compound & space group & system & theory & remark & result \\
\hline
C8H5FeNO2S & P-1 & 57Fe Mössbauer spectrum & r²SCAN+rVV10 & - & isomer shift against α-iron (Fe) -0.01 mm/s; quadrupole splitting (Fe) 1.49 mm/s; field gradient Vzz (Fe) 8.72 ×10²¹ V/m²; field gradient's asymmetry (Fe) 0.39 \\
C$_{20}$H$_{16}$Br$_2$Fe$_2$ & P2$_1$/c & 57Fe Mössbauer spectrum & r²SCAN+rVV10 & - & isomer shift against α-iron (Fe) 0.40 mm/s; quadrupole splitting (Fe) 1.96 mm/s; field gradient Vzz (Fe) 11.8 ×10²¹ V/m²; field gradient's asymmetry (Fe) 0.02 \\
C$_{16}$H$_{11}$FeNO$_5$S$_2$ & P$\bar{1}$ & 57Fe Mössbauer spectrum & r²SCAN+rVV10 & - & isomer shift against α-iron (Fe) -0.24 mm/s; quadrupole splitting (Fe) 1.12 mm/s; field gradient Vzz (Fe) 6.35 ×10²¹ V/m²; field gradient's asymmetry (Fe) 0.62 \\
Pm3FeO6 & Cmc21 & 57Fe Mössbauer spectrum & DFT-r2SCAN & 4f moments left out & isomer shift against α-iron (Fe) 0.27 mm/s; quadrupole splitting (Fe) -0.77 mm/s; field gradient Vzz (Fe) -4.59 ×10²¹ V/m²; field gradient's asymmetry (Fe) 0.23; spin moment in atomic sphere (Fe) 3.63 μB \\
La$_3$Fe & P$\bar{1}$ & 57Fe Mössbauer spectrum & DFT-r2SCAN & - & isomer shift against α-iron (Fe) -0.15 mm/s; quadrupole splitting (Fe) -1.79 mm/s; field gradient Vzz (Fe) -10.5 ×10²¹ V/m²; field gradient's asymmetry (Fe) 0.40 \\
Li$_3$FeH$_7$ & Cm & 57Fe Mössbauer spectrum & DFT-r2SCAN & - & isomer shift against α-iron (Fe) -0.13 mm/s; quadrupole splitting (Fe) -1.40 mm/s; field gradient Vzz (Fe) -8.40 ×10²¹ V/m²; field gradient's asymmetry (Fe) 0.06 \\
C$_{32}$H$_{30}$Fe$_2$N$_4$O$_2$ & P$\bar{1}$ & 57Fe Mössbauer spectrum & r²SCAN+rVV10 & - & isomer shift against α-iron (Fe) 0.41 mm/s; quadrupole splitting (Fe) 1.91 mm/s; field gradient Vzz (Fe) 11.5 ×10²¹ V/m²; field gradient's asymmetry (Fe) 0.04 \\
FeAsP & Pmn2$_1$ & 57Fe Mössbauer spectrum & DFT-r2SCAN & - & isomer shift against α-iron (Fe) 0.14 mm/s; quadrupole splitting (Fe) 1.94 mm/s; field gradient Vzz (Fe) 10.2 ×10²¹ V/m²; field gradient's asymmetry (Fe) 0.96 \\
GdFeGeO$_5$ & Pbam & 57Fe Mössbauer spectrum & DFT-r2SCAN & - & isomer shift against α-iron (Fe) 0.46 mm/s; quadrupole splitting (Fe) 0.43 mm/s; field gradient Vzz (Fe) 2.56 ×10²¹ V/m²; field gradient's asymmetry (Fe) 0.21; spin moment in atomic sphere (Fe) 3.90 μB \\
Cs2MgFe(CN)6 & Fm-3m & 57Fe Mössbauer spectrum & DFT-r2SCAN & - & isomer shift against α-iron (Fe) -0.19 mm/s; quadrupole splitting (Fe) 0.00 mm/s \\
BaFeNpO$_5$ & C2/c & 57Fe Mössbauer spectrum & DFT-r2SCAN & - & isomer shift against α-iron (Fe) 0.78 mm/s; quadrupole splitting (Fe) -1.73 mm/s; field gradient Vzz (Fe) -10.4 ×10²¹ V/m²; field gradient's asymmetry (Fe) 0.00; spin moment in atomic sphere (Fe) 3.33 μB \\
arsenopyrite-type FeAsSe & - & 57Fe Mössbauer spectrum & DFT-r2SCAN & - & isomer shift against α-iron (Fe) 0.28 mm/s; quadrupole splitting (Fe) -0.93 mm/s; field gradient Vzz (Fe) -5.51 ×10²¹ V/m²; field gradient's asymmetry (Fe) 0.28 \\